Calculated properties

Formula	Case	Method	Remark	Result
fluorinated monoclinic HfO2(-111) surface (18.3 F/nm²)	As atom (bonded to 3 H, and to Hf of the surface) of intact adsorbed AsH3, coverage 0.76 per nm²	HSE06 ΔSCF on r²SCAN+rVV10 geometries	not checked against measurements; the surface is metastable, as it has a lower form; a bond of the surface opens	ΔEB(As 3d5/2) relative to As bound to 3 H in AsH3(g) 0.31 eV
GaAs(110) (clean surface)	surface As atom (bonded to 3 Ga, and to B of the adsorbate; 0.3 Å below the adsorbate-free surface's top heavy atom) beside intact adsorbed BCl3, coverage 0.74 per nm²	HSE06 ΔSCF on r²SCAN+rVV10 geometries	its lab check passed, but had no case like this	As 3d5/2 BE shift from the substrate signal 0.50 eV